Calculated properties

r2SCAN+SOC run on Si3Ge7 (space group R3m), +2% biaxial strain in the (0001) plane, other dimensions held finished: calculated band gap = 0.38 eV